Simulation summary

Q: What does r²SCAN give for orthorhombic intermetallic SrAgAl$_3$ (Cmcm, #63)?
A: The real part ε$_1$ of the complex permittivity for 633 nm light is -4.8 and the imaginary part of the relative permittivity at 633 nm is 19.

Task: estimate the r²SCAN result for CaCu5-type Ni$_5$Y.
Answer: real part ε$_1$ of the complex permittivity for 633 nm light -6.7 and imaginary part of the relative permittivity at 633 nm 22

Q: What does r²SCAN give for tetragonal intermetallic Ta$_3$WMo$_4$ (P4/mmm, #123)?
A: The real part ε$_1$ of the complex permittivity for 633 nm light is -3.2 and the imaginary part of the relative permittivity at 633 nm is 19.

Q: What does r²SCAN give for trigonal intermetallic In$_2$Sn$_7$ (P-31m, #162)?
A: The real part ε$_1$ of the complex permittivity for 633 nm light is -40 and the imaginary part of the relative permittivity at 633 nm is 27.

Task: estimate the r²SCAN result for Ni2B (C2/m).
Answer: real part ε$_1$ of the complex permittivity for 633 nm light -5.5 and imaginary part of the relative permittivity at 633 nm 21

Q: What does r²SCAN give for MnNi8 (I4/mmm)?
A: The real part ε$_1$ of the complex permittivity for 633 nm light is -6.0 and the imaginary part of the relative permittivity at 633 nm is 26.

Task: estimate the r²SCAN result for CaAu3Ga3 (P21/m).
Answer: real part ε$_1$ of the complex permittivity for 633 nm light -16 and imaginary part of the relative permittivity at 633 nm 17

Task: estimate the r2SCAN+rVV10 result for La4IrPtI2 (P2/m).
Answer: real part ε$_1$ of the complex permittivity for 633 nm light 0.55 and imaginary part of the relative permittivity at 633 nm 8.3

Q: What does r²SCAN give for tetragonal intermetallic NiRh$_2$Al$_3$ (P4/mmm, #123)?
A: The real part ε$_1$ of the complex permittivity for 633 nm light is -2.2 and the imaginary part of the relative permittivity at 633 nm is 12.

Task: estimate the r²SCAN result for V4WMo4 (I4/mmm).
Answer: real part ε$_1$ of the complex permittivity for 633 nm light -1.7 and imaginary part of the relative permittivity at 633 nm 28

Q: What does r2SCAN+rVV10 give for monoclinic intermetallic BaPdAuBi$_2$ (P2$_1$/m, #11)?
A: The real part ε$_1$ of the complex permittivity for 633 nm light is 2.3 and the imaginary part of the relative permittivity at 633 nm is 13.

Q: What does r²SCAN give for tetragonal intermetallic La$_2$RhGa$_4$Sn$_2$ (I4/mmm, #139)?
A: The real part ε$_1$ of the complex permittivity for 633 nm light is 0.31 and the imaginary part of the relative permittivity at 633 nm is 23.